InMgRh2 (No. 225) | PBEsol+D3(BJ)-ATM | softest optical mode frequency at q = 0 (negative if unstable): 177.4 cm-1
Ni2PtSi4 (No. 166), at 3 GPa | rev-vdW-DF2 | density of states N(E) averaged over approximately EF ± 0.2 eV: 0.276 states/eV per atom
CGeSi (No. 44), -1.5% uniaxial strain along [100] | vdW-DF3-opt2 | volume per atom: 14.3 Å^3/atom
pyrite P2Pt | PBEsol (remark: without LO-TO splitting) | maximum zone-center phonon frequency (no LO-TO splitting): 493 cm-1
Zn2SSe (R3m) | PBEsol on HSE06 bands with spin–orbit coupling | μh (⊥ c, 300 K): 107.9 cm2/V·s | out-of-plane (c-axis) hole mobility at room temperature: 26.56 cm2/V·s | mean mobility of holes parallel to the strained plane at room temperature: 107.9 cm2/V·s | out-of-plane hole mobility at room temperature (normal to the strain plane): 26.56 cm2/V·s
Cu2PtTi (No. 123) | HSE06 (remark: doubtful: a missing or small moment may come from starting with too little spin, or none; without LO-TO splitting) | maximum zone-center phonon frequency (no LO-TO splitting): 239 cm-1
Cd2HgTe4Zn (No. 156), +6.75% shear strain between [0001] and [11-20] | r2SCAN | softest optical mode frequency at q = 0 (negative if unstable): 18.85 cm-1
AuPdS4V2 (No. 164) | LDA | density of states N(E) averaged over approximately EF ± 0.2 eV: 0.438 states/eV per atom
AsHfPZr (No. 160) | PBEsol (remark: without LO-TO splitting) | maximum zone-center phonon frequency (no LO-TO splitting): 388 cm-1
Mg5Se2Te3 (No. 119) | r2SCAN | formation energy: -1.21 eV per atom
La2O8TaV (No. 119) | PET-OMAD-S (machine-learned potential) | VRH shear modulus G: 38.10 GPa | modulus of elasticity (Hill average): 103.1 GPa | frequency of the highest optical mode at Γ in the computed cell: 873.0 cm-1 | E_mix (ref. LaVO4 and LaTaO4, both I41/amd): 1.277 meV per atom | Poisson's ratio νH in the Hill approximation: 0.353 | vL (polycrystal): 5.541 km/s
Pd2FeAu (P4/mmm) | HSE06 (remark: doubtful: it relaxed to a cell whose proportions differ from the given one's by over 8%) | softest optical mode frequency at q = 0 (negative if unstable): 90.83 cm-1
Ca3N4Sb4Sr (No. 8) | HSE06 | formation energy: -0.51 eV per atom
BrLuS (No. 59), on the lattice of TbSBr | rVV10 | average nearest-neighbor distance: 2.757 angstrom | average nearest-neighbor distance at the 6-coordinate Lu site: 2.758 angstrom
AgPd (P4/nmm), 4 + 4 superlattice | HSE06 | density of states N(E) averaged over approximately EF ± 0.4 eV: 0.668 states/eV per atom
RbCsHgTe (F-43m) | r2SCAN | electron band mass: 0.35 m_e
Pd2AgGa2 (P-3m1) | PBEsol | formation energy: -0.36 eV per atom
MoNbSi4 (No. 123) | r2SCAN | density ρ: 5.966 g/cm3 | average nearest-neighbor distance: 2.627 angstrom | a-axis lattice constant: 3.232 angstrom | unit cell dimension c: 8.024 angstrom | average nearest-neighbor distance at the 10-coordinate Nb site: 2.677 angstrom
AsCaCdPSr (No. 36) | HISS+SOC | directionally averaged hole effective mass (harmonic mean): 0.273 m_e
Y3LuAg2O4 (Amm2) | r2SCAN | volume per atom: 17.9 Å^3/atom
B2NP (No. 156), +1.5% biaxial strain in the (11-20) plane | r2SCAN | volume per atom: 9.0 Å^3/atom
MgPb3S4 (No. 38) | PBEsol | formation energy: -0.69 eV per atom
Hf2Mn6Ta3Zr (No. 65) | r²SCAN+rVV10 | total magnetic moment per atom: 0.14 μ_B/atom
CsNa2 (No. 194) | PBEsol | density of states N(E) averaged over approximately EF ± 0.4 eV: 0.653 states/eV per atom | VRH shear modulus G: 2.72 GPa | modulus of elasticity (Hill average): 6.86 GPa | elastic stiffness coefficient c11: 8.42 GPa | elastic stiffness coefficient c12: 3.03 GPa | elastic stiffness coefficient c13: 2.64 GPa
Li3PSe4 (Pmn21), at 3 GPa | MACE-MPA-0 (machine-learned potential) | volume per atom: 21.7 Å^3/atom
O3Ti (No. 182), on the lattice of IrO3 | LDA+U (remark: doubtful: the run may have ended in a false, metastable or unconverged electronic or spin state) | density of states N(E) averaged over approximately EF ± 0.2 eV: 1.568 states/eV per atom | largest atomic spin magnetic moment: 0.000 μ_B
Ge2NiPtSi2 (No. 166), -1.2% uniaxial strain along [0001] | PBEsol | volume per atom: 15.6 Å^3/atom
AlHf2N (No. 166) | PBEsol | bulk modulus K: 158 GPa
EuLaPo2 (No. 123), +1.5% shear strain between [001] and [100] | r2SCAN | density of states N(E) averaged over approximately EF ± 0.2 eV: 0.463 states/eV per atom | average vF: 5.930 10⁵ m/s | spin polarization near EF: 8.80 % | largest atomic spin magnetic moment: 6.967 μ_B | energy difference ΔE with respect to the unstrained lattice: 0.345 meV per atom | tangential stress: 0.198 GPa
Ag2AlBS4 (No. 82) | PBEsol | bulk modulus K: 88 GPa
Ge3P4 (No. 215) | LDA | volume per atom: 19.2 Å^3/atom
Ir2PdSi2 (No. 127) | LDA | formation energy: -0.59 eV per atom